DFT results

When the (110) surface of Y2MoO6 (C2/c) (ending in half a plane of O over O, O, Mo, 2 O, Y, half a plane of O and Y) is calculated with DFT-r2SCAN, the out-of-plane displacement of outer oxygen atoms (positive away from the slab centre) is -0.07 Å.

When the (001) surface of YAlC (Cmcm) (ending in YAlC over YAlC) is calculated with r²SCAN+rVV10, the out-of-plane displacement of outer yttrium atoms (positive away from the slab centre) is -0.01 Å, the out-of-plane displacement of outer aluminum atoms (positive away from the slab centre) is -0.05 Å and the out-of-plane displacement of outer carbon atoms (positive away from the slab centre) is -0.03 Å.

We ran DFT-r2SCAN on the (100) surface of YMgCu4 (F-43m) (ending in half a plane of Mg over 2 Cu) and found that its out-of-plane displacement of outer magnesium atoms (positive away from the slab centre) is -0.14 Å.

We ran r²SCAN+rVV10 on the (100) CdZnSe2 surface (Pmn2_1) (outermost layer CdZnSe2, subsurface CdZnSe2) and found that its out-of-plane displacement of outer cadmium atoms (positive away from the slab centre) is -0.37 Å and its out-of-plane displacement of outer zinc atoms (positive away from the slab centre) is -0.60 Å.

When the (010) Cu2ZnSiSe2S2 surface (Fmm2) (outermost layer half a plane of Cu, subsurface Se) is calculated with DFT-r2SCAN, the out-of-plane displacement of outer copper atoms (positive away from the slab centre) is -0.70 Å.

When the (10-11) LaNi4B surface (P6/mmm) (outermost layer half a plane of La, subsurface Ni) is calculated with DFT-r2SCAN, the out-of-plane displacement of outer lanthanum atoms (positive away from the slab centre) is 0.13 Å.

We ran DFT-r2SCAN on the (100) Heusler UAu2In surface (outermost layer half a plane of Au, subsurface UIn) and found that its out-of-plane displacement of outer gold atoms (positive away from the slab centre) is -0.24 Å.

When the (001) tetragonal WO3 surface (P4/ncc) (outermost layer half a plane of O, subsurface W, 4 O, W and 2 O) is calculated with DFT-r2SCAN, the out-of-plane displacement of outer oxygen atoms (positive away from the slab centre) is 0.14 Å.

When the (110) half-Heusler MgCuBi surface (outermost layer MgCuBi, subsurface MgCuBi) is calculated with DFT-r2SCAN, the out-of-plane displacement of outer magnesium atoms (positive away from the slab centre) is -0.15 Å, the out-of-plane displacement of outer copper atoms (positive away from the slab centre) is -0.15 Å and the out-of-plane displacement of outer bismuth atoms (positive away from the slab centre) is 0.17 Å.

We ran DFT-r2SCAN on the (100) La2Ni5C3 surface (P4/mbm) (outermost layer Ni, subsurface La) and found that its out-of-plane displacement of outer nickel atoms (positive away from the slab centre) is -0.06 Å.

When the (101) surface of MnIrSi (Pnma) (ending in MnSi over Mn) is calculated with DFT-r2SCAN, the out-of-plane displacement of outer manganese atoms (positive away from the slab centre) is -0.15 Å and the out-of-plane displacement of outer silicon atoms (positive away from the slab centre) is 0.03 Å.

When the (001) AgIn2AsSe2 surface (I-4m2) (outermost layer half a plane of Ag, subsurface Se) is calculated with r²SCAN+rVV10, the out-of-plane displacement of outer silver atoms (positive away from the slab centre) is -1.34 Å.

We ran DFT-r2SCAN on the (001) MnGaSn surface (I4/mmm) (outermost layer Sn, subsurface Ga) and found that its out-of-plane displacement of outer tin atoms (positive away from the slab centre) is 0.22 Å.

We ran r²SCAN+rVV10 on the (010) surface of C2H10CdCl4N2 (P21/c) (ending in HCl over H) and found that its out-of-plane displacement of outer chlorine atoms (positive away from the slab centre) is -0.02 Å and its out-of-plane displacement of outer hydrogen atoms (positive away from the slab centre) is -0.02 Å.

We ran DFT-r2SCAN on the (130) surface of VCr2C2 (Cmcm) (ending in V over C) and found that its out-of-plane displacement of outer vanadium atoms (positive away from the slab centre) is -0.14 Å.

When the (10-10) HfIrSn surface (P-62m) (outermost layer Hf, subsurface Ir) is calculated with DFT-r2SCAN, the out-of-plane displacement of outer hafnium atoms (positive away from the slab centre) is -0.25 Å.